DFT results

Calculations on lanthanum gold oxide (LaAuO2) in R-3m with DFT (r2SCAN) yield a theoretical band-gap energy of 2.9 eV.